According to BEEF-vdW, NiSn2 (I4/mcm) has a theoretical energy band gap of 0.00 eV. At the SevenNet-l3i5 (machine-learned potential) level, V11Fe (Immm) shows a K_0 of 164 GPa. At the hybrid DFT (HSE06) level, a Bi-on-Te substitution (next to 4 Pb and 2 Sn) in triclinic Pb3SnSe2Te2 (P1) (1 of 8 replaced) shows a theoretical largest gap near E_F of 0.353 eV and a theoretical HOMO-LUMO gap of 0.000 eV. According to AM05, As substituting for N in RbVN2 (Fd-3m) (1 in 16) (remark: doubtful: it includes the strain energy of another functional's geometry) has a substitution energy E_sub of 1.79 eV. At the DFT (LDA) level, a Br-on-S substitution (next to 1 Pd and 2 Sn) in monoclinic PdSnS4 (C2/m) (1 of 36 replaced) shows a theoretical largest gap near E_F of 0.341 eV and a theoretical HOMO-LUMO gap of 0.000 eV. According to MS-PBEl, the (110) surface of HfPdZn2 (F-43m) (6.7 Å film) has an E_vac − E_F of 4.00 eV. At the vdW-DF3-opt1 level, the trigonal Pt2AuZn7 (11-20) surface (P3m1) (slab thickness = 6.4 Å) (remark: doubtful) shows a N(E) within ~0.2 eV of E_F of 0.415 states/eV per atom. In experiments on LiNbO3 (R3c), the optical gap is 3.9 eV (single crystal). According to revM06, monoclinic lithium metaniobate (LiNbO3) (Pm) has a theoretical largest gap near E_F of 5.488 eV and a theoretical HOMO-LUMO gap of 5.488 eV. According to DFT (LDA), a Bi-on-Pt substitution (site 5 of 5) in triclinic ordered PtSe1.8Te0.2 (P1) (1 of 10 replaced) (remark: doubtful: it includes the strain energy of another functional's geometry) has a substitution energy E_sub of 1.57 eV. According to DFT-PBEsol, Mg substituting for Sn in Ca2SnO4 (Pbam) (1 in 4) has a net spin magnetization integrated over the cell of 2 μB and a largest single-site spin moment (m_max) of 0.296 μB. According to DFT (r2SCAN), the β-TiCu4 (001) surface (slab thickness = 6.4 Å) has a specific surface energy of 2.02 J/m^2. According to hybrid DFT (HSE06), monoclinic In2TiF6 (C2/m) has a theoretical energy band gap of 2.22 eV. At the TM level, orthorhombic LaGa2Al4 (Cmmm) shows a N(E) within ~0.2 eV of E_F of 0.550 states/eV per atom. At the DFT (r2SCAN) level, the monoclinic Ga2S2Te (010) surface (Cc) (slab thickness = 10.4 Å) shows an ionization potential of 5.62 eV. At the hybrid DFT (HSE06) level, the monoclinic W2Mo8Cr (001) surface (C2/m) (slab thickness = 13.4 Å) shows a N(E) within ~0.2 eV of E_F of 0.547 states/eV per atom. At the DFT (r2SCAN) level, a neutral Ti vacancy (site 1 of 4) in Ti9NbZn2 (P4/mmm) (24-atom cell) shows a mean outward displacement of first-shell atoms from the defect site of -0.032 Å and a greatest distance moved by any host atom of 0.063 Å. According to DFT (r2SCAN), orthorhombic NbWCo3Ni3 (Amm2) has a N(E) within ~0.4 eV of E_F of 0.688 states/eV per atom. According to DFT (r2SCAN), a (11-20) film of TiMoC (about 8 Å thick, with Al for the outermost Ti) has an E_vac − E_F of 4.08 eV. According to hybrid DFT (HSE06), a neutral vacant Ir site (site 3 of 3) in monoclinic Ir3Rh (C2/m) (in the iridium-rich limit, using a cell of 32 atoms) (remark: doubtful: it includes the strain energy of another functional's geometry) has a formation enthalpy of 2.25 eV. According to DFT-PBEsol, an O-on-N substitution in rhombohedral Fe3PtN (R-3m) (1 of 7 replaced) has a substitution energy E_sub of -0.87 eV. According to WC, the (110) surface of VNi (P4/mmm) (10.6 Å film) (remark: doubtful: it includes the strain energy of another functional's geometry) has a specific surface energy of 2.94 J/m^2. According to SCAN, cubic SrYPb6 (Fm-3m) has a N(E) within ~0.4 eV of E_F of 0.471 states/eV per atom. At the DFT (r2SCAN) level, a Zn-on-Cu substitution (site 2 of 2) in tetragonal Cu3SbTe4 (I-42m) (1 of 12 replaced) shows an a-axis lattice constant of 6.100 Å, a c lattice constant of 12.14 Å, an avg. dopant–NN distance (4 neighbors) of 2.655 Å and a volumetric strain based on volume per atom of 1.161 %. According to DFT (r2SCAN), the orthorhombic SrPtIn (010) surface (Pnma) (slab thickness = 9.1 Å) has an E_vac − E_F of 3.15 eV. According to DFT (r2SCAN), a neutral Mg interstitial in tetragonal MgPt6Bi (P4/mmm) (32-atom host supercell) has a N(E) within ~0.4 eV of E_F of 0.457 states/eV per atom. According to DFT (r2SCAN), monoclinic CoI2O6 (P21) has a net spin moment of 0.33 μ_B/atom. According to r²SCAN+D3(BJ), a (100) slab of monoclinic sodium carbodiimide (Na2CN2) (C2/m) (slab thickness = 14.2 Å) has a specific surface energy of 0.84 J/m^2. At the DFT (LDA) level, a N-on-O substitution (site 3 of 3) in monoclinic NaCr3O8 (C2/m) (1 of 24 replaced) (remark: doubtful: it includes the strain energy of another functional's geometry) shows a substitution energy E_sub of 3.55 eV. According to PET-OMat-S (machine-learned potential), tetragonal Pt2NiPd5Ge4Si4 (I4mm) has an enthalpy of formation of -0.43 eV per atom. According to DFT (r2SCAN), a neutral Pd vacancy (site 4 of 4) in TaPd9Zn2 (P4/mmm) (48-atom cell, from the pure elements) has a formation enthalpy of 1.76 eV. According to hybrid DFT (HSE06), the tetragonal ZrNb2N (100) surface (P4/nmm) (slab thickness = 9.8 Å) has a N(E) within ~0.2 eV of E_F of 0.546 states/eV per atom. At the DFT (LDA) level, a neutral Zn vacancy in ZrRhZnIn (F-43m) (32-atom cell) shows a N(E) within ~0.4 eV of E_F of 0.506 states/eV per atom.